[vdW-DF2] orthorhombic Hf2ZrFe [Cmc21] (remark: doubtful: it includes the strain energy of another functional's geometry): mixing enthalpy with respect to Cmcm Zr3Fe and Cmcm Hf3Fe = 9.175 meV per atom